First-principles data

| crystal | space group | system | functional | remark | result |
|---|---|---|---|---|---|
| AlZnCo₂Ir₂Ti₂ | P4̄m2, #115 | neutral Zn antisite on the Al site (Zn_Al), supercell size: 32 atoms, reference: pure elements | r²SCAN | - | energy of formation 1.42 eV |
| Ga₂In₂SSe₃ | Pm, #6 | - | PET-MAD-S 1.6+D3(BJ) (machine-learned potential) | - | atomic volume 26.0 Å3/atom |
| ZnCoIr₂ | Cm, #8 | Al-for-Zn substitution (Al_Zn), 1 out of 9 | PBEsol+DMFT | - | maximum dynamically screened moment of a d shell in the paramagnetic state 0.977 μB; largest unscreened (instantaneous) d-shell local moment 1.677 μB |
| In5GaP6 | P2 | O substituting for P (next to 1 Ga and 3 In), 1 in 12 | r²SCAN | - | lattice parameter a 5.791 angstrom; b lattice parameter 5.782 angstrom; c 9.075 angstrom; average distance from the dopant site to its 4 nearest neighbors 2.269 angstrom; lattice volume change on a per-atom basis -3.120 % |
| Sn₂InPdBa (100) | I4mm, #107 | t_film = 7.3 Å | r²SCAN | - | mean nearest-neighbor separation 2.865 angstrom; slab thickness between the outermost nuclei 5.097 angstrom; shortest interatomic distance 2.607 angstrom |
| La₃PSe₂ | P3̄m1, #164 | - | vdW-DF2 | - | density of states N(E) averaged over approximately E_F ± 0.4 eV 0.714 states/eV per atom |
| WRuO₅ | Pmma, #51 | - | GGA-PBEsol | - | B_0 203 GPa |
| Hf2ZrS4Se2 | C2 | sheet, 1 layer | LDA | - | theoretical electronic band gap 0.79 eV |
| Pt₉CrTi₂ | P4/mmm, #123 | W-for-Cr substitution (W_Cr), 1 out of 4 | r²SCAN | doubtful | M_tot per cell 11.6 μB |
| Ga₂PdPtZr₂ (112̄0) | P6̄m2, #187 | t_film = 4.5 Å | HSE | doubtful: it includes the strain energy of another functional's geometry | E_surf 1.74 J/m^2 |
| RuIr5Ga4 | P4/mmm | (110) surface, 8.0 Å film | HSE | - | WF 4.95 eV |
| marcasite-type nickel diselenide | - | - | r²SCAN | - | density of states N(E) averaged over approximately E_F ± 0.2 eV 0.597 states/eV per atom |
| Be₃Ba₃AsP₂H₃ | R3, #146 | - | r²SCAN | - | average electron effective mass 0.85 m_e |
| ScNaK₂F₆ (100) | I4/m, #87 | t_film = 11.9 Å | optPBE-vdW | - | VBM depth below vacuum 6.96 eV |
| V₂Ti₃C₅ | C2/m, #12 | - | HSE | - | formation energy from the elements -0.85 eV/atom |
| rhombohedral Al₈Mn₅ | - | Re-for-Mn substitution (Re_Mn) (next to 6 Al and 6 Mn), 1 out of 10 | r²SCAN+rVV10 | - | density of states N(E) averaged over approximately E_F ± 0.4 eV 0.494 states/eV per atom; spin polarization near the Fermi level -19.19 %; M_tot per cell 26.25 μB; maximum atom-resolved spin moment 3.257 μB |